When 2H-WSe2 (P63/mmc) containing 2.0×10²¹ cm⁻³ substitutional F_Se defects (6.25% of Se sites) (layered bulk, q = 0 dopants in a periodic supercell, cell fixed at the host r2SCAN+rVV10 lattice, dopant site m, spin-orbit coupling not included) is calculated with LAK on r2SCAN+rVV10 geometries (remark: not checked against measurements; another form is close in energy, and other methods may prefer it), the E_C at 0.25 of K→H minus E_CBM (undoped host) is 0.263 eV, the doping-induced change in the separation from the CB minimum of the conduction valley at 0.25 of the way from K to H is 0.005 eV, the depth of the valence valley at K below the valence band edge in the undoped host is 0.222 eV and the change on doping in the depth of the valence valley at K below the valence band edge is -0.005 eV.